α-cristobalite SiO2(101) slab with 4.9 single Si–OH groups per square nanometer of surface, reaction Sn-O-H* + AlMe3 → Sn-O-AlMe2* + CH4 (next cycle's ligand exchange; following O-H* + SnCl4 → O-SnCl3* + HCl and then O-SnCl3* + H2O → O-SnCl2(OH)* + HCl and then O-SnCl2(OH)* + H2O → O-SnCl(OH)2* + HCl and then O-SnCl(OH)2* + H2O → O-Sn(OH)3* + HCl; the grafted Sn is bonded to one O and one OH of the surface), in-plane supercell area of 1.63 nm²
functional: HSE06-D3(BJ)//r2SCAN+rVV10
remark: not checked against measurements; the starting surface has a lower form
reactant Ead (negative for exothermic adsorption): -1.35 eV
energy of the separated products relative to the separated reactants: -2.42 eV
overall reaction energy at the most favourable site found (isolated reactants → isolated products): -2.53 eV
E(adsorbed products before desorption) − E(separated reactants): -2.64 eV
desorption energy E_des of the gaseous product: 0.22 eV

clean Si(001)-2×1 at an in-plane strain of +1.5%, reaction SiH3CH3(g) → SiH2CH3* + H* (dissociative adsorption) at the two atoms of one dimer (bare Si and bare Si), A = 2.44 nm² per surface cell
functional: rev-vdW-DF2//r2SCAN+rVV10
remark: not checked against measurements
pre-reaction adsorption energy, negative when bound: -0.60 eV